HSE06+D3 run on Cd2TeSe in P-4m2, no. 115 finished: volume = 30.5 Å³/atom
r²SCAN run on Pt11Ge6 in Imm2, no. 44, (112) face finished: surface energy per unit area = 1.22 J m⁻²
r²SCAN, against HSE06's band edges run on tetrarooseveltite (BiAsO4), Be dopant on a Bi site finished: EC − ED = 3.72 eV, Be acceptor level above the valence band maximum = 0.66 eV, depth of the deepest CTL from the closest band edge = 0.66 eV
r²SCAN run on NiScO3 in P21/c, no. 14 finished: max. atomic moment = 1.35 μB, net magnetization = 0.24 T, energy of the lowest non-ferromagnetic order relative to the ferromagnetic state = 15 meV per magnetic atom
the study of doping limits (r²SCAN, against HSE06's band edges) run on Cs8NaLi3Ge12As4 in R3, no. 146 finished: n-type doping limit below the CBM = 0.71 eV
HSE run on CuGaSiTe2Se2 in C2 finished: calculated E_gap = 1.91 eV
the study of adsorption in HSE06 (starting from r²SCAN's structures) run on TiAg6Al2 in I4/mmm, no. 139, (001) face finished: E_ads(O) from HSE06 = 1.20 eV
r²SCAN+U+rVV10 run on NaNi2CoO4 in Cmmm finished: total magnetic moment per atom = 0.00 Bohr magnetons per atom
r²SCAN+rVV10 run on Al2SbAs in Pmc21 finished: bulk elastic modulus = 66 GPa
r²SCAN+rVV10 run on Pd2CuAg in P4/mmm, (102) surface finished: work function = 4.86 eV
r²SCAN+rVV10 run on Nb3Mo2In2B5 in Cmcm, no. 63 finished: bulk elastic modulus = 175 GPa
r²SCAN run on Na2CdO2 in C2/c, no. 15 finished: formation energy per atom = -1.35 eV/atom
r²SCAN run on BaSc3Ru2Ge in P4/nmm, no. 129 finished: bulk elastic modulus = 60 GPa
r²SCAN+rVV10 run on BiSc4IrSb4I30 in P1, no. 1 finished: total magnetic moment per atom = 0.00 Bohr magnetons per atom
r²SCAN run on La4InAlTiTa4O20 in P-1, no. 2 finished: total magnetic moment per atom = 0.00 Bohr magnetons per atom
r²SCAN+U+rVV10 run on NiMo2O7 in P-3, no. 147 finished: formation energy per atom = -1.72 eV/atom
r²SCAN+rVV10 run on K2La2Se3 in R-3m, no. 166, (0001) face finished: surface energy per unit area = 0.21 J m⁻²
HSE run on B9C2N9 in Pm, no. 6 finished: calculated E_gap = 2.70 eV
r²SCAN+rVV10 run on Ga2SnBi2 in I4/mmm, no. 139, (101) face (remark: perhaps lowered by a distortion) finished: surface energy per unit area = 0.48 J m⁻²
r²SCAN run on Co5Ge in C2/m, no. 12 finished: calculated density = 9.12 g/cm³, decomposition energy ΔEd (compound minus competing phases) = 71 meV atom⁻¹, crystal binding energy relative to isolated atoms = 4.55 eV/atom, density of states at the Fermi level = 0.66 per eV per atom
r²SCAN run on Fe15Al32 in P4/mmm, no. 123 (remark: the magnetic order is undecided) finished: max. atomic moment = 1.08 μB, net magnetization = 0.03 T, absolute spin polarisation at the Fermi level = 35 %
r²SCAN+U run on GeW19O60 in P1 (remark: the magnetic order is undecided) finished: total magnetic moment per atom = 0.03 Bohr magnetons per atom
the study of a defect (r²SCAN+rVV10, against HSE06's band edges) run on Ag2CdGeTe4 in I-4, no. 82, interstitial H atom finished: defect formation energy for a midgap Fermi level, minimized over the allowed atomic chemical potentials = 1.59 eV
r²SCAN run on Sc3Zr7Mo2N12 in C2/m, no. 12 finished: volume = 11.5 Å³/atom
RPA, on RPBE's structures run on TiPt6Sn in R-3m, no. 166, (0001) face, sites: 2 finished: RPA adsorption energy of CO = -0.94 eV
r²SCAN run on VSb2 in I4/mcm, no. 140 finished: max. atomic moment = 1.29 μB, net magnetization = 0.00 T, absolute spin polarisation at the Fermi level = 0.00 %, energy of the lowest non-ferromagnetic order relative to the ferromagnetic state = -9 meV per magnetic atom
r²SCAN run on TiSi3C4 in R3m finished: bulk elastic modulus = 214 GPa
GGA-PBEsol run on LaYO2 in Pnma, no. 62 finished: total magnetic moment per atom = 0.00 Bohr magnetons per atom
r²SCAN run on Bi2O3 in P63mc, no spin finished: formation energy per atom = -1.23 eV/atom; vs observed: Bi2O3 (P21/c): formation enthalpy = -577 kJ/mol (298 K)
r²SCAN run on Ti2P3 in P63/mmc, no. 194 finished: calculated density = 3.68 g/cm³, decomposition energy ΔEd (compound minus competing phases) = 139 meV atom⁻¹, crystal binding energy relative to isolated atoms = 4.82 eV/atom, density of states at the Fermi level = 0.60 per eV per atom
HSE run on Rb3CuO2 in P41212, no. 92 finished: calculated smallest direct gap = 3.07 eV, bandgap calculated with spin–orbit coupling (SOC) = 3.07 eV
r²SCAN run on SrRuO4 in P-6 finished: calculated E_gap = 1.15 eV